First-principles data

monoclinic ordered In0.4Al0.6As (Cm), neutral As vacancy (site 4 of 5), calculated in a cell of 30 atoms / PBEsol (remark: doubtful) / net spin magnetization integrated over the cell: 0.094 Bohr magnetons / maximum site-projected spin moment: 0.012 Bohr magnetons
monoclinic ordered W0.5Mo0.5Se2 (Cm), 2D slab, layer count 2 / optB88-vdW (remark: doubtful) / valence band maximum below the vacuum level: 5.27 eV
SnGeO4 (I41md) / PBEsol / average volume per atom: 10.8 Å3/atom
monoclinic Y3Sc4N7 (C2/m), neutral Y vacancy (site 2 of 2), calculated in a cell of 42 atoms / r²SCAN (remark: doubtful: the moment doesn't fit the electron count, so bands are partly filled on this k-mesh) / net spin magnetization integrated over the cell: 1.556 Bohr magnetons / maximum site-projected spin moment: 0.215 Bohr magnetons
2H-molybdenum disulfide, neutral S-on-Mo antisite, sulfur-rich, 24 atoms/cell / vdW-DF-cx (remark: doubtful: it includes the strain energy of another functional's geometry) / defect formation energy: 2.58 eV
rhombohedral Cs2HF (R-3m), (11-20)-oriented surface, thickness t = 8.6 Å / PBEsol / theoretical band-gap energy: 2.40 eV
orthorhombic NiPtW (Imm2) / PET-OMat-S (machine-learned potential) / lowest zone-centre optic mode frequency (negative when imaginary): 115.9 cm^-1
cubic GaIn3Br3 (Pm-3m), Ge at the Ga position, sublattice concentration 1/4 / SevenNet-0 (machine-learned potential) / ΔE_sub: 0.02 eV